| Formula | System | Functional | Remark | log10(s$_r$) at 300 °C, with s$_r$ the reactive sticking coefficient without blocking by the layer |
|---|---|---|---|---|
| the reaction N2H4* → 2 NH2* on Ru(0001) precovered with 1.9 (Cp) per nm² | 1.59 nm² cell | harmonic transition-state theory on RPBE//rev-vdW-DF2 | any barrier to entering the layer is left out | -4.9 |
| reaction Mo((CH3)3CN)2(N(CH3)2)2* → Mo((CH3)3CN)2(CH3NCH2)(N(CH3)2)* + H* on Mo(110) precovered with 1.1 (CH3)3CN per nm² | supercell area of 1.75 nm² | harmonic transition-state theory on RPBE//rev-vdW-DF2 | may be too fast, as any rise to the separated fragments isn't counted | -18.6 |
| Al(C$_2$H$_5$)$_3$* dissociation to Al(C$_2$H$_5$)$_2$* and C$_2$H$_5$* on the Al-terminated θ-CuAl$_2$(001) surface at an acac precoverage of 2.2 nm⁻² | 1.83 nm² cell, acac: acetylacetonate | harmonic transition-state theory on r2SCAN+rVV10//rev-vdW-DF2 | the same calculation in rev-vdW-DF2 missed its lab check on clean surfaces' barriers; the layer has a lower arrangement that the search missed; the surface itself rearranges; the layer rearranges into a higher form than its reference, and a lower one may exist; only an estimate, as no saddle converged; may be too fast, as any rise to the separated fragments isn't counted | -4.1 |
| Rh(CH$_2$CHCH$_2$)$_3$* dissociation to Rh(CH$_2$CHCH$_2$)$_2$(CH$_2$CHCH)* + H* on O/Rh(111) with 5.1 O atoms/nm² | supercell area of 1.57 nm² | harmonic transition-state theory on rev-vdW-DF2 | this method missed its lab check on clean surfaces' barriers; any barrier to entering the layer is left out; may be too fast, as any rise to the separated fragments isn't counted | -0.1 |
| reaction Ir(MeCp)(cod)* → Ir(cyclo[CCH2CH2CHCHCH2CH2CH])(MeCp)* + H* on Ir(111) precovered with 0.6 (MeCp) per nm² | 1.61 nm² cell, cod: 1,5-cyclooctadiene | harmonic transition-state theory on r2SCAN+rVV10//rev-vdW-DF2 | the same calculation in rev-vdW-DF2 missed its lab check on clean surfaces' barriers; any barrier to entering the layer is left out; may be too fast, as any rise to the separated fragments isn't counted | 0.0 |